Simulation summary

With r2SCAN, we obtain for PbAgTm in P-62m a ħω_p of 1.49 eV, a root-mean-square Fermi velocity of 4.09 ×10⁵ m/s, a resistivity–mean free path product (ρλ) of 94.3 ×10⁻¹⁶ Ω m², a lowest free-carrier plasma energy of 1.24 eV, a largest principal plasma frequency of 1.89 eV and a ρ × λ (best axis) of 61.6 ×10⁻¹⁶ Ω m².